* Sc₄CoZnGa₂ (R-3m), neutral gallium antisite on the scandium site (Ga(Sc)) (14-fold site), supercell size: 32 atoms, reference: pure elements: r2SCAN+rVV10 defect formation enthalpy ΔHf 1.23 eV
* Zr₄VC₂N₃ (Imm2), neutral carbon antisite on the nitrogen site (C(N)) (site 3 of 3), supercell size: 30 atoms, reference: pure elements: HSE06 (remark: doubtful: it includes the strain energy of another functional's geometry) defect formation enthalpy ΔHf 1.53 eV
* ordered FeGa₀.₅Al₀.₅ (Pm-3m), neutral iron antisite on the gallium site (Fe(Ga)) (site 2 of 2), supercell size: 32 atoms, reference: pure elements: r²SCAN defect formation enthalpy ΔHf -1.31 eV
* Cd₃ZnSe₂Te₂ (Pmm2), neutral cadmium antisite on the zinc site (Cd(Zn)), supercell size: 32 atoms, reference: pure elements: BLYP+D3 (remark: doubtful: it includes the strain energy of another functional's geometry) defect formation enthalpy ΔHf -0.04 eV
* TaMoCo₅Al (Amm2), neutral hydrogen interstitial (Hᵢ), supercell size: 32 atoms, reference: pure elements: r²SCAN (remark: doubtful) defect formation enthalpy ΔHf -0.81 eV
* Sc₂Rh₃Ga (P-3m1), neutral scandium vacancy defect (v(Sc)) (site 1 of 3), supercell size: 36 atoms, reference: pure elements: PET-MAD-S 1.6 (machine-learned potential) defect formation enthalpy ΔHf 3.44 eV
* TiPt6Sn (P4/mmm), neutral Ti-on-Sn antisite, 32-atom cell, from the pure elements: r2SCAN+D3(BJ)+SOC (remark: doubtful: it includes the strain energy of another functional's geometry) defect formation enthalpy ΔHf -1.83 eV
* RhPdCu₆ (P4/mmm), neutral rhodium antisite on the palladium site (Rh(Pd)), supercell size: 32 atoms, reference: pure elements: r²SCAN defect formation enthalpy ΔHf 0.58 eV
* IrRh₂NiAl₄ (R-3m), neutral nickel antisite on the iridium site (Ni(Ir)), supercell size: 32 atoms, reference: pure elements: r²SCAN defect formation enthalpy ΔHf 0.88 eV
* CuHf₂Bi₃ (P-4m2), neutral interstitial bismuth (Biᵢ), supercell size: 24 atoms, reference: pure elements: r²SCAN defect formation enthalpy ΔHf 0.76 eV
* Ni₇Au₂ (P-31m), neutral nickel antisite on the gold site (Ni(Au)), 27-site supercell, μ_Au at the Au-rich limit: r2SCAN+rVV10 (remark: doubtful: it includes the strain energy of another functional's geometry) defect formation enthalpy ΔHf -0.58 eV
* RbMnO₂ (P-1), neutral oxygen vacancy defect (v(O)) (site 4 of 6), supercell size: 24 atoms, reference: pure elements: r²SCAN (remark: not the ground state; doubtful: the run may have ended in a false, metastable or unconverged electronic or spin state) defect formation enthalpy ΔHf 4.45 eV
* Ba₂LaFeO₆ (Fm-3m), neutral interstitial oxygen (Oᵢ), supercell size: 30 atoms, reference: pure elements: PBEsol (remark: not the ground state) defect formation enthalpy ΔHf 0.88 eV
* Zr₂VCo₃ (R-3m), neutral zirconium vacancy defect (Va(Zr)), supercell size: 24 atoms, reference: pure elements: PET-OMat-S (machine-learned potential) defect formation enthalpy ΔHf 2.24 eV
* Ba₉In₄ (P-1), neutral barium vacancy defect (v(Ba)) (3-fold site), 26-site supercell, μ_In at the In-rich limit: BEEF-vdW (remark: doubtful: it includes the strain energy of another functional's geometry) defect formation enthalpy ΔHf 0.65 eV
* hexagonal plutonium sesquioxide, neutral oxygen vacancy defect (v(O)) (4-fold site), 30-site supercell, μ_O at the O-rich limit: SevenNet-l3i5 (machine-learned potential) defect formation enthalpy ΔHf 4.72 eV
* Y2PTe (R-3m), neutral Y interstitial, 28-atom cell, from the pure elements: GAM (remark: doubtful: it includes the strain energy of another functional's geometry) defect formation enthalpy ΔHf 4.96 eV
* TiNbSi₄ (C2/m), neutral niobium vacancy defect (v(Nb)), supercell size: 36 atoms, reference: pure elements: HSE06 (remark: doubtful: it includes the strain energy of another functional's geometry) defect formation enthalpy ΔHf 1.98 eV
* La₃RhAl₃Ge₂ (P31m), neutral germanium vacancy defect (v(Ge)), supercell size: 27 atoms, reference: pure elements: r²SCAN defect formation enthalpy ΔHf 2.16 eV
* RbAgBr₃ (I4/m), neutral rubidium vacancy defect (v(Rb)), supercell size: 30 atoms, reference: pure elements: HSE06 (remark: doubtful: it includes the strain energy of another functional's geometry) defect formation enthalpy ΔHf 4.62 eV
* W₂RhAl₅ (P4/mmm), neutral aluminum antisite on the rhodium site (Al(Rh)), supercell size: 32 atoms, reference: pure elements: SCAN (remark: doubtful: it includes the strain energy of another functional's geometry) defect formation enthalpy ΔHf -0.63 eV
* Al₂Te₂ClI (Cm), neutral tellurium vacancy defect (v(Te)) (site 2 of 2), supercell size: 36 atoms, reference: pure elements: LDA (remark: doubtful: it includes the strain energy of another functional's geometry) defect formation enthalpy ΔHf 2.49 eV
* Ge₆STe₅ (P1), neutral tellurium antisite on the germanium site (Te(Ge)) (site 5 of 6), supercell size: 24 atoms, reference: pure elements: PET-OMat-S (machine-learned potential) defect formation enthalpy ΔHf 0.82 eV
* V₇Ge (I4/mmm), neutral germanium vacancy defect (Va(Ge)), 32-site supercell, μ_Ge at the Ge-rich limit: OFR2 (remark: doubtful: it includes the strain energy of another functional's geometry) defect formation enthalpy ΔHf 4.00 eV